With scalar-relativistic r2SCAN, we obtain for a single gas-phase pair of neutral Be and Sc atoms (lowest state found, positive when the dipole vector (− to +) points toward Sc) a dipole moment μ at an interatomic distance of 0.07 Å of 1.81 D, a dipole moment μ at an interatomic distance of 0.1 Å of 1.99 D, a dipole moment μ at an interatomic distance of 0.125 Å of 1.28 D, a dipole moment μ at an interatomic distance of 0.15 Å of 1.05 D, a dipole moment μ at an interatomic distance of 0.2 Å of 0.73 D and a dipole moment μ at an interatomic distance of 0.25 Å of 0.58 D.

With ωB97X-D3(BJ), we obtain for gaseous SeO2 (name: selenium dioxide) a central atom–ligand distance d(Se–O) of 1.594 Å and an O–Se–O angle of 114 degrees.

Calculations on Ga-site Al with added F close to the a-Al2O3/a-InGaZnO4 interface (z = 6.3 Å into amorphous InGaZnO4, with z = 0 at interface 1) with DFT-HSE06 (remark: one site in one model; the glass itself may hold the carrier; this method missed its lab check) yield a (0/-1) charge transition level above the a-InGaZnO4 VBM of 0.75 eV.

Calculations on the reaction Si-N + H2 → Si-H + H-N of one molecule with one Si-N bond in Si3N4 in non-crystalline form (for one representative 1.74 Å Si–N bond, attacked Si coordinated by 4 N, leaving N by 3 Si, at 93° and 145° to the breaking bond) with PBE0-D3(BJ) on r2SCAN+rVV10 geometries (remark: not checked against measurements; a learned potential made the glass) yield a reactant complex energy with respect to the isolated molecule and the empty glass of 1.07 eV.

Calculations on an O vacancy near the interface of amorphous Al2O3 on ZnO(11-20) (0.5 Å into the ZnO from interface 1, total charge +1, reaction: H in the O vacancy → the vacancy + H on a nearby anion) with DFT-HSE06 (remark: one path at one site in one model; not checked against measurements) yield a forward barrier height of 1.78 eV, an activation energy of the reverse reaction of 0.75 eV and a reaction energy (negative = exothermic) of 1.03 eV.

Calculations on the B_i defect in monoclinic hafnium oxide (in the q = -1 charge state) with DFT-r2SCAN (remark: such values missed their lab check, which had only other elements; the frozen core may make Hf's shifts 10 to 20% too large) yield an initial-state Hf 4f ΔBE referenced to the defect-free host (1 atom, distance to defect center 2.3 Å, algebraic minimum over 2 nonequivalent sites at that distance) of -0.70 eV, a Hf 4f BE shift vs. defect-free bulk in the initial-state approximation (single atom 2.3 Å from the defect centre, higher-valued of 2 environments at this distance) of -0.53 eV, an initial-state Hf 4f BE shift vs. pristine bulk (one atom, 2.4 Å from defect center) of -0.38 eV, an initial-state Hf 4f ΔBE referenced to the defect-free host (1 atom, distance to defect center 3.1 Å, algebraic minimum over 2 nonequivalent sites at that distance) of -0.21 eV, a Hf 4f BE shift vs. defect-free bulk in the initial-state approximation (single atom 3.1 Å from the defect centre, higher-valued of 2 environments at this distance) of 0.06 eV and an initial-state Hf 4f BE shift vs. pristine bulk (one atom, 4.7 Å from defect center) of -0.36 eV.

Calculations on Ru substituting for Al at the coincidence interface of RuAl(110) with Ta-terminated WC-type TaN(0001) (substituting on the most open Al site, one antisite atom per 1.51 nm², matched at 6:10 surface cells, rotated by 24.7°, TaN strained by 1.6% and -0.5%) with DFT-r2SCAN (remark: not checked against measurements; an idealized interface, with no sites tried inside the TaN) yield an impurity segregation energy with respect to a substitutional lattice site in bulk RuAl (negative if bound) of 0.00 eV.

Calculations on rutile TiO2 with 1 Mg for Ti and 1 O vacancy in 8 formula units (lowest arrangement found, (101) film clamped to the lattice of RuO2, space group P1, the ideal rutile cell's axes, single domain at 0 K and fixed strain) with DFT-PBEsol (remark: the same calculation in r2SCAN+rVV10 missed its lab check; for one orientation of the dopants; the cell is polar, so this may be a frozen ferroelectric's response; r2SCAN+rVV10 missed a lab check of how strain shifts anatase's soft mode; undoped rutile TiO2 comes out much too soft) yield an out-of-plane induced polarization at 1 MV/cm (softer sense) of 7.87 μC/cm2 and an out-of-plane energy storage density at 1 MV/cm (softer polarity) of 3.88 J/cm³.